formula; symmetry; case; functional; remark; highest phonon wavenumber at q = 0 (without LO–TO splitting) [cm-1]
rhombohedral Mg2SnGeO6; #146; external pressure of 4 GPa; DFT-PBEsol; without LO-TO splitting; 669
trigonal ordered In0.25Ga0.75Te; #156; using the InGa3Se4 cell parameters; PET-OMat-S+D3(BJ) (machine-learned potential); without LO-TO splitting; 316